Calculated properties

Task: estimate the HSE06-D3(BJ)//r²SCAN+rVV10 with a ωB97M-V cluster correction result for the reaction O-H* + O-GeMe3* → (O)2GeMe2* + CH4 (later ligand exchange; following O-H* + GeMe4 → O-GeMe3* + CH4; the grafted Ge is bonded to one O of the surface) on SiO2 (amorphous, OH coverage 4.1 nm⁻²) (1.45 nm² cell) (remark: r2SCAN+rVV10 missed its lab check on barriers; one patch of a glass that a learned potential made).
Answer: activation energy 2.30 eV and reverse barrier from the adsorbed products 2.60 eV

Task: estimate the RPBE//r²SCAN+rVV10 result for the etch step CHF3(g) → CF2 (on 2 Si) + F (on 1 Si) + H (on 1 Si), with the surface's Si-Si parted (CHF3 breaking its C-F bond) on bare Si(111), with adatoms and rest atoms (2×2) (1.54 nm² cell) (remark: not checked against measurements).
Answer: energy barrier from the adsorbed state 0.99 eV, apparent activation barrier relative to the separated reactants 1.06 eV, E_b,rev 3.23 eV and effective barrier, defined as the largest rise from any state to a later state 1.06 eV

Task: estimate the RPBE//r²SCAN+rVV10 result for the reaction BCl3(g) → BCl2* + Cl* (dissociative adsorption) at two bonded surface atoms (bare Ge and bare Ge) on otherwise hydrogen-terminated Ge(110) surface (1.36 nm² cell) (remark: r2SCAN+rVV10 missed its lab check on barriers; a barrierless path may exist).
Answer: energy barrier measured from the adsorbed state 0.00 eV, relative energy of the transition state (zero = separated reactants) 0.23 eV, energy barrier of the reverse step 0.55 eV and energetic span of the reaction path (largest rise from any state to a later one) 0.23 eV